Simulation summary

1. α-cristobalite SiO2(101) with 2.4 OSiMe3 and 2.4 OH per nm², S atom (in a molecule with no bond to the surface; bonded to 3 O and C) of intact adsorbed MeSO3H, coverage 0.61 per nm²: r2SCAN+rVV10 (remark: one of several forms of this termination) minimum S–O bond length 1.43 Å, maximum S–O bond length 1.56 Å, sulfur–carbon bond length 1.76 Å, z coordinate relative to the highest non-hydrogen atom of the slab without adsorbate -0.7 Å